Computed values

We ran HSE06 on a Zn–vacancy defect pair (Zn_Al–V_Al) in aluminum nitride (net spin 3 μB at charge -1 and 2 μB at charge -2) (remark: the spin is unsure; the pair isn't bound at some charges; such energies were too low in their lab check) and found that its vertical emission energy if radiative (electron capture at charge -1) is 2.70 eV, its vertical photoionization energy (electron release from charge -2) is 3.92 eV, its vertical emission energy if radiative (hole capture at charge -2) is 1.68 eV and its vertical photoionization energy (hole release from charge -1) is 2.89 eV.
We ran DD-r2SCAN on an Al–vacancy defect pair (Al_Ga–V_O) in beta-gallium(III) oxide in C2/m, #12 (on the Ga site with 6 O neighbours at a mean 2.00 Å and the O site with 3 Ga neighbours at a mean 1.87 Å, net spin 1 μB at charge +1 and 0 μB at charge 0, in a metastable form at charge +1) (remark: one charge is never the lowest (negative U); the pair isn't bound at some charges; the host also self-traps holes; such values missed their lab check) and found that its vertical emission energy if radiative (hole capture at charge 0) is 1.44 eV and its vertical photoionization energy (hole release from charge +1) is 4.34 eV.
When a N-on-O substitution (N_O) in baddeleyite (zirconium dioxide) (on the O site with 3 Zr neighbours at a mean 2.09 Å, net spin 1 μB at charge +4 and 0 μB at charge +3, in a metastable form at charge +4) is calculated with r2SCAN (remark: it has rearranged away from the named sites; one charge is never the lowest (negative U); the spin is unsure; such energies were too low in their lab check), the vertical emission energy if radiative (electron capture at charge +4) is 2.25 eV.
We ran r2SCAN on Ag on In's site in bixbyite In2O3 in Ia-3 (on the In site with 6 O neighbours at a mean 2.18 Å, net spin 1 μB at charge +1 and 0 μB at charge 0, in a metastable form at charge 0) (remark: a lower electronic state was found; the host also self-traps holes; such energies were too low in their lab check) and found that its vertical emission energy if radiative (hole capture at charge 0) is 0.05 eV and its vertical photoionization energy (hole release from charge +1) is 1.53 eV.